compound, case, functional, remark, Bader atomic charge q(O) in the electronic ground state [e], "final-state Bader charge of O, including the core-hole charge [e]", adsorbate's uptake of Bader electrons in response to core ionisation (overstates the charge transfer)
hydroxylated monoclinic HfO2 (-111) facet with 2.3 terminal OH and 2.3 μ-OH groups per nm², "O atom (in C4H13N2OSn; bonded to H and Sn, and to Hf of the surface) of the adsorbed product of the step O-Sn(NMe2)3* + H2O → O-Sn(NMe2)2(OH)* + HNMe2 (earlier: Sn(NMe2)4 binds at O-H and loses NMe2 as HNMe2), surface coverage 0.76 nm⁻²", r2SCAN on r2SCAN+rVV10 geometries, the product may have lower forms, -1.31, -0.85, 0.23